formula	symmetry	system	method	remark	work function [eV]
(10-11)-oriented Au2Sn3 surface	R-3c	5.9 Å film	r²SCAN+SOC	-	4.39
(0 1 0)-oriented AgGa4Al3 surface	C2/m	5.8 Å film	HSE12s	doubtful: the cells may differ in a second way, such as a distortion that only some of them made, so their differences needn't come from the stated change	4.29
Rh2Ge	-	(100) film, about 11 Å thick	r2SCAN	-	4.56
(1 1 0)-oriented CrFeCoGa surface	F-43m	6.0 Å film	PBEsol	doubtful	4.84
W2RuNi	-	(100) film, about 8 Å thick ({110} on the underlying tetragonal axes)	HSE06	-	4.58
(0 0 1)-oriented Pt2Pd5 surface	C2/m	18.2 Å film	HSE12s	-	4.79
ScHfIrCu	F-43m	(110) surface, 11.4 Å film	vdW-DF3-opt2	-	4.10
(1 0 0)-oriented YRh2Zn2 surface	P4/mbm	14.4 Å film	HSE06	-	4.26
CaSn2Bi2	Cmcm	(001) surface, 4.6 Å film	HSE06	doubtful	4.19
Y4Ag3Zn	P4/mmm	(110) surface, 7.5 Å film	HISS	-	3.37
TiMoSe4	-	As atom occupying a Se lattice site (next to 1 Mo and 2 Ti) in a sheet, 6.25% As	v2-sregTM	-	5.60
Mg3RhCu2In3	-	(10-10) film, about 13 Å thick (on the ordered crystal's own axes), with Cd for the outermost In	r2SCAN	-	4.02
(1 0 0)-oriented uranium dibismuthide surface	P4/nmm	4.4 Å film	PBEsol	not the ground state	4.56
(1 1 0)-oriented CoVO4 surface	Cmcm	13.5 Å film	r2SCAN	-	5.20
CaAg2Zn2	I4/mmm	(100) surface, 4.2 Å film	PBEsol	-	3.80
CaZrP2	-	(11-20) film, about 9 Å thick (on the ordered crystal's own axes), with Ba for the outermost Ca	PBEsol	-	3.24
PrAsO4	I41/a	(001) surface, 11.5 Å film	PBEsol	-	4.62
AgCu3	P4/mmm	(110) surface, 11.4 Å film	r2SCAN	-	4.34
Ag4Zn5	-	(100) film, about 8 Å thick ({110} on the underlying cubic axes), with Mg for the outermost Ag	HSE06	-	3.63
(1 0 0)-oriented ZrMoGe surface	Pnma	7.0 Å film	LDA	-	3.37
(0 1 0)-oriented Zr2PtGe surface	P21/m	7.8 Å film	LDA	-	4.10
(0001)-oriented Mg2PdAl surface	P63/mmc	12.9 Å film	mBEEF	-	3.23
Ca2Mg2Cu	-	(11-20) film, about 8 Å thick (on the ordered crystal's own axes), with Sr for the outermost Ca	AM05	-	1.94
(0 1 0)-oriented MoCoNi2Si5 surface	Imm2	7.6 Å film	HSE06	-	4.45